Simulation summary

Q: What does r²SCAN+rVV10 with HSE06 band edges give for CaS(100) (Fm-3m) covered by Sr<sub>3</sub>V<sub>2</sub>O<sub>8</sub>(0001) (R-3m)?
A: The barrier height for holes going from Sr<sub>3</sub>V<sub>2</sub>O<sub>8</sub> to CaS is -1.91 eV and the barrier height for electrons going from CaS to Sr<sub>3</sub>V<sub>2</sub>O<sub>8</sub> is -0.0739 eV.